{"formula": "Fe2Co2Al", "sg": "R-3m", "xc": "r²SCAN", "G-modulus [GPa]": 106, "E [GPa]": 267}
{"formula": "CsFe2S3", "sg": "Cmcm", "xc": "r²SCAN", "G-modulus [GPa]": 11, "E [GPa]": 26}
{"formula": "BaAu3Ga2", "sg": "Pnma", "xc": "r²SCAN", "G-modulus [GPa]": 22, "E [GPa]": 61}
{"formula": "Tb2Ir2Ge", "sg": "C2/c", "xc": "r²SCAN", "G-modulus [GPa]": 42, "E [GPa]": 115}
{"formula": "ScAuIn", "sg": "P-62m", "xc": "r²SCAN", "G-modulus [GPa]": 55, "E [GPa]": 140}
{"formula": "NbTeSe", "sg": "R3m", "xc": "r2SCAN+D4", "G-modulus [GPa]": 24, "E [GPa]": 60}
{"formula": "zinc-blende aluminum arsenide", "xc": "r2SCAN+D4", "G-modulus [GPa]": 45, "E [GPa]": 114, "expt.": "shear modulus 44 GPa, Young's modulus 116 GPa"}
{"formula": "LaTiN2", "sg": "Pmmn", "xc": "r²SCAN", "G-modulus [GPa]": 86, "E [GPa]": 221}
{"formula": "SrLa2Cu6", "sg": "P6/mmm", "xc": "r²SCAN", "G-modulus [GPa]": 17, "E [GPa]": 46}
{"formula": "In31AsN32", "sg": "Pm-3m", "xc": "r²SCAN", "G-modulus [GPa]": 109, "E [GPa]": 272}
{"formula": "Mg2Zn3SeS4", "sg": "I-4m2", "xc": "r²SCAN", "G-modulus [GPa]": 27, "E [GPa]": 71}
{"formula": "Mg5Ta3N8", "sg": "R-3m", "xc": "PBEsol", "G-modulus [GPa]": 151, "E [GPa]": 365}